Calculated properties

Crystal & Method & Remark & Ideal work of separation [J m-2] \\
\hline
film of body-centered cubic W (110) on Sr2Ta2O7 (010) & r²SCAN+rVV10 & this method failed a lab check: work of separation & 1.14 \\